DFT results

Compound & Symmetry & System & Theory & Result \\
\hline
NbWMo$_2$S$_5$Se$_3$ & - & two-dimensional crystal, biaxial in-plane strain ε = -2% & GFN1-xTB (tight binding) & average DOS within approximately ±0.2 eV of the Fermi level 0.589 states/eV per atom; strain-induced change in total energy 7.510 meV atom⁻¹; mean in-plane 2D stress (positive = tensile) -1.990 N/m \\
MoTaN$_2$ & No. 187 & - & PET-MAD-S 1.6 (machine-learned potential) & mean atomic volume 10.4 Å³/atom \\
Mo$_2$S$_3$Se & No. 164 & (0001) in-plane biaxial strain of +3% & PBE+D3(BJ) & direction-averaged hole mass m$_h$ (harmonic mean) 0.673 m_0; strain-induced change in total energy 24.37 meV atom⁻¹; half-trace of the in-plane stress tensor (compression negative) 7.154 GPa \\
anti-Ruddlesden-Popper Ba4Sb2O & I4/mmm & - & HSE06@PBE & theoretical energy gap 1.14 eV \\